Calculated properties

formula, system, functional, remark, result
zinc blende AlN with Zn on 4.17% of the cation sites and Ta on 2.08% of the cation sites, "stress-free, one quasi-random Al45Zn2TaN48 cell", DFT (LDA), the same calculation in HSE06 missed its lab check, computed energy band gap (counting any defect levels) 1.75 eV
polar Pca2₁ phase of HfO2 with 25 cat.% Ti, "zero external stress, single Hf24Ti8O64 SQS cell, concerted ferroelectric switching by O migration across the cation layers via Pbcm", HSE06 on r2SCAN+rVV10 geometries, -, computed energy band gap (at the transition state) 4.30 eV
O-deficient orthorhombic Pca2_1 Hf0.75Zr0.25O2 with uncompensated vacancies on 1.56% of the O sites, "fully relaxed, single Hf24Zr8O63 SQS", HSE06 on r2SCAN+rVV10 geometries, not checked against measurements, computed energy band gap (counting any defect levels) 2.44 eV
the 180° domain wall on (110) in polar orthorhombic (Pca21) ZrO2, with the tetragonal pattern kept and the polar layers shifted by half a cell, r2SCAN+rVV10, not checked against measurements, "computed energy band gap (of a single domain, on the supercell's k-mesh) 4.44 eV; computed energy band gap (with the walls, on the supercell's k-mesh) 4.44 eV; valence band maximum relative to that of a single domain 0.03 eV; conduction band edge relative to a single domain's 0.02 eV"
polar orthorhombic (Pca21) Hf0.5Zr0.5O2 with Mg on 3.12% of the cation sites and compensating vacancies on 1.56% of the O sites, "clamped to the polar phase's (111) plane at +1% biaxial strain, in its own lowest orientation, one quasi-random Zr16Hf15MgO63 cell", DFT-PBEsol, not checked against measurements, computed energy band gap (counting any defect levels) 3.66 eV
La-doped wurtzite Al0.75Sc0.25N with La on 8.33% of cation sites, "(0001) film, in-plane biaxial strain -3%, a single quasi-random Al32Sc12La4N48 configuration", DFT-r2SCAN, the same calculation in HSE06 missed its lab check, computed energy band gap (counting any defect levels) 3.02 eV
"gadolinium-doped HfO2 in the polar Pca2_1 phase, Gd on 6.25% of cation sites with compensating V_O on 1.56% of O sites", "(111) film, in-plane biaxial strain +3%, a single quasi-random Hf30Gd2O63 configuration", HSE06 on r2SCAN+rVV10 geometries, not checked against measurements; 4f levels left out, computed energy band gap (counting any defect levels) 5.06 eV
rutile-structured TiO2 with 2 aluminum substituted for titanium and 1 missing oxygen atom per 16 formula units, "most stable candidate in the search, +1% biaxially strained (110) layer with monoclinic Cm symmetry", DD-PBE0 on r2SCAN+rVV10 geometries, not checked against measurements; the rutile cell can't hold a distortion that may lower it; for one orientation of the dopants, computed energy band gap 3.33 eV